[SCAN] CsCl-type CoSi (Pm-3m, No. 221): total magnetic moment per atom = 0.45 μ_B/atom
[vdW-DF2] Ni9Al2Ge (P-3m1, No. 164): total magnetic moment per atom = 0.13 μ_B/atom
[DFT-r2SCAN] K2Mn2O3 (P2_1/c, No. 14): total magnetic moment per atom = 0.00 μ_B/atom
[PBE+U] Cu2CoNiF6 (R-3, No. 148): total magnetic moment per atom = 0.10 μ_B/atom